Calculated properties

Crystal; Space group; System; Method; Remark; Result; measured
AlCu3Nb2(10-10) slab; P6_3/mmc; 12.8 Å film; r2SCAN+D3(BJ); -; "density of states within about 0.2 eV of the Fermi level 0.741 states/eV per atom; largest spin moment on one atom 0.508 μB"; -
Ag7Cu2; C2/m; -; r2SCAN+SOC; doubtful; density of states within about 0.4 eV of the Fermi level 0.250 states/eV per atom; -
Co8Rh; I4/mmm; V_{Co}^{0} center (next to 10 Co and 2 Rh), 27-atom cell; HISS; doubtful: the cells may be in different spin or electronic states, so their differences needn't come from the stated change; "density of states within about 0.4 eV of the Fermi level 0.203 states/eV per atom; spin polarisation near the Fermi level 14.88 %; net spin moment of the cell 47.01 μB; largest spin moment on one atom 2.295 μB"; -
Hf2Nb2S10Zr; P3m1; Ta_{Nb} center (site 1 of 2), 1 in 6; rVV10; -; substitution energy -0.02 eV; -
AgMn2Pd6(001) slab; C2/m; 7.8 Å film; r2SCAN+rVV10; "not the ground state; doubtful: it includes the strain energy of another functional's geometry"; surface energy 2.20 J/m2; -
ordered ZnSe0.25Te0.75; P3m1; Zn_{i}^{0} center, 32-atom cell, from the pure elements; rSCAN; doubtful: it includes the strain energy of another functional's geometry; formation energy 2.17 eV; -
AsCdInS(11-20) slab; R3m; 10.6 Å film; LDA; -; ionization energy 5.51 eV; -
AlPSiS; P3m1; sheet, 3 layers; HSE06+D3; -; calculated band gap 0.68 eV; -
IrLa2Ni4Sb3; P-4m2; V_{Ni}^{0} center (site 1 of 3), 30-atom cell; r²SCAN; -; "mean outward shift of the defect site's first shell of neighbours -0.048 Å; largest shift of a host atom 0.093 Å"; -
AuV(010) slab; P2_1/m; 6.9 Å film; r²SCAN; -; surface energy 1.50 J/m2; -
rock-salt InAs; Fm-3m; -; HSE06; -; density of states within about 0.4 eV of the Fermi level 0.492 states/eV per atom; -
C2Mo3N2Nb; P-6m2; -; optPBE-vdW; -; density of states within about 0.4 eV of the Fermi level 0.273 states/eV per atom; -
O6Ta2Zn(100) slab; P4_2/mnm; 7.1 Å film; vdW-DF3-opt2; -; calculated smallest direct gap 3.364 eV; bulk O6Ta2Zn (Pbcn): band gap = 4.36 eV
Li2O3Re; R-3c; Li_{Re}^{0} center, 48-atom cell, from the pure elements; GGA-PBEsol; doubtful; formation energy -4.37 eV; -
Cr4AlTe8; F-43m; (001) surface, 16.6 Å film; r²SCAN; -; "mean distance to the nearest neighbour 2.660 Å; distance between the film's outermost nuclei 14.48 Å; shortest distance between two atoms 2.597 Å"; -
Fe4Ni5Pd4; -; slab model of the (100) surface, about 9 Å thick (on the ordered crystal's own axes), with Pt for the outermost Fe; HISS; -; net magnetic moment 1.21 μB/atom; -